Computed values

compound; symmetry; method; remark; result; experiment
FeGe2; #140; LDA; -; magnetic moment 0.37 μB/atom; -
ZnY2Sc; P4/mmm; PET-MAD-S 1.6 (machine-learned potential); without LO-TO splitting; highest zone-center phonon 172 cm-1; -
1T-VS2; -; r²SCAN; -; "density of states within about 0.2 eV of the Fermi level 0.339 states/eV per atom; mean Fermi velocity 1.532 10⁵ m/s; spin polarisation near the Fermi level 67.88 %; largest spin moment on one atom 1.089 μB"; -
ZnCd3SeTe3; Pmm2; r²SCAN; -; formation energy -0.60 eV/atom; -
BiTaO4; #13; GW (G0W0@r2SCAN); -; calculated band gap 3.84 eV; BiTaO4 (phase not stated): band gap = 2.7 eV
NbRu3RhAl3; #38; r²SCAN; -; density of states within about 0.2 eV of the Fermi level 0.303 states/eV per atom; -
CaYPS; R3m; LC-ωPBE; -; calculated smallest direct gap 6.584 eV; -
Cd3SnTe4; #121; HSE06; -; volume 38.0 Å³/atom; -